DFT results

* tetragonal Ti3HfCN3 (I4mm): vdW-DF DOS near EF (about ±0.2 eV) 0.362 states/eV per atom
* rhombohedral ZnSiAs2 (zinc silicon arsenide) (R3m), +1% (11-20) biaxial strain: SG4 mean atomic volume 22 Å^3/atom